Computed values

We ran transition-state theory on rev-vdW-DF2//r2SCAN+rVV10 on the reaction Ga-O-H* + InMe3 → Ga-O-InMe2* + CH4 (next cycle's ligand exchange; following O-H* + GaMe3 → O-GaMe2* + CH4 and then O-GaMe2* + H2O → O-GaMe(OH)* + CH4 and then O-GaMe(OH)* + H2O → O-Ga(OH)2* + CH4; the grafted Ga is bonded to one O and one OH of the surface) on α-cristobalite SiO2(101) with 4.9 single silanols per nm² (1.63 nm² cell) (remark: r2SCAN+rVV10 missed its lab check on barriers; the reference surface relaxed to a lower form; the starting fragment isn't quite the equation's) and found that its log_10 r for barrier crossing from the gas phase (r in s⁻¹ per unoccupied site, p = 1 Torr, T = 400 °C) is 4.2, its log10 surface reaction rate constant (s⁻¹, from the adsorbed state, 100 °C) is 9.5, its log10 surface reaction rate constant (s⁻¹, from the adsorbed state, 200 °C) is 10.2, its log10 surface reaction rate constant (s⁻¹, from the adsorbed state, 300 °C) is 10.7 and its log10 surface reaction rate constant (s⁻¹, from the adsorbed state, 400 °C) is 11.0.
When the reaction Ge-H* + ZnEt2 → Ge-ZnEt* + C2H6 (ligand exchange on a hydrogen-ended surface) on H-ended Ge(111), one H bonded to each top-layer Ge atom (A = 1.25 nm² per surface cell) is calculated with transition-state theory on rev-vdW-DF2//r2SCAN+rVV10 (remark: not checked against measurements), the lg(r/s⁻¹) per free surface site, gas → TS, 1 Torr, 100 °C is -8.4, the lg(r/s⁻¹) per free surface site, gas → TS, 1 Torr, 200 °C is -6.4, the lg(r/s⁻¹) per free surface site, gas → TS, 1 Torr, 300 °C is -5.1, the lg(r/s⁻¹) per free surface site, gas → TS, 1 Torr, 400 °C is -4.1, the log10 k$_{ads}$→TS (k in s⁻¹) at 100 °C is -0.8 and the log10 k$_{ads}$→TS (k in s⁻¹) at 200 °C is 2.1.
We ran transition-state theory on RPBE//r2SCAN+rVV10 on the etch step (*Si)2(*SiH)Si• + IF5(g) → (*Si)2(*SiH)SiF + IF4(g) (the dangling bond taking F from IF5) on H-terminated Si(100)-(2×1) (one H per dimer atom) (simulation cell of 1.18 nm²) (remark: r2SCAN+rVV10 missed its lab check on barriers; semilocal DFT tends to lower or remove radicals' barriers) and found that its common logarithm of the rate in s⁻¹ per empty site for crossing the barrier from the gas at 1 Torr and 25 °C is 1.1, its common logarithm of the rate in s⁻¹ per empty site for crossing the barrier from the gas at 1 Torr and 250 °C is 1.6 and its common logarithm of the rate in s⁻¹ per empty site for crossing the barrier from the gas at 1 Torr and 600 °C is 2.1.
When the etch step (*N)2Si(OH)2 + H2O(g) → (*N)Si(OH)3 + *NH (H2O breaking the Si-N back bond; once the site has reacted with 1 H2O; the site also has a dative bond to *NH2) on β-Si$_3$N$_4$(0001) surface with 6.0 OH groups and 6.0 NH groups per nm² (simulation cell of 1.50 nm²) is calculated with transition-state theory on r2SCAN+rVV10 (remark: this method missed its lab check on barriers; a higher saddle may lie on the way; includes the relief of any strain from the step before; the surface is metastable, as it has a lower form), the common logarithm of the rate in s⁻¹ per empty site for crossing the barrier from the gas at 1 Torr and 250 °C is -2.9, the common logarithm of the rate in s⁻¹ per empty site for crossing the barrier from the gas at 1 Torr and 600 °C is -1.0, the log10 of the elementary-step rate constant in s⁻¹ from the adsorbed state at T = 25 °C is -7.1, the log10 of the elementary-step rate constant in s⁻¹ from the adsorbed state at T = 250 °C is 1.3 and the log10 of the elementary-step rate constant in s⁻¹ from the adsorbed state at T = 600 °C is 5.7.